Calculated properties

We ran DFT-PBEsol on SnSi3 in Fmm2 (-0.75% biaxial strain in the (010) plane) and found that its unit-cell edge length a is 3.991 Å, its unit-cell edge length b is 9.679 Å, its c lattice constant is 10.08 Å, its calculated density is 3.461 g/cc, its nearest-neighbor distance averaged over all atoms is 2.410 Å and its minimum first-shell distance around Sn is 2.537 Å.